We ran HSE06-D3(BJ)//r2SCAN+rVV10 on the reaction [C11H19O2]* + MoCl5 → Cl* + [C11H19O2]MoCl4 at a full inhibitor layer of 2,2,6,6-tetramethyl-3,5-heptanedione (enol) (bound by Hthd + NH2* → C11H19O2* + NH3; 1.7 per nm²) on NH2/NH-terminated amorphous Si3N4 (4.3 NH2/nm², 4.3 NH/nm²) (1.16 nm² cell) (remark: not checked against measurements; a structure isn't fully relaxed; from a constrained structure, not a true saddle; its edge-sharing tetrahedra may be unusually reactive; its electronic state is in doubt; one patch of a glass that a learned potential made; the slab has a lower form) and found that its activation barrier (from the adsorbed state) is 5.20 eV.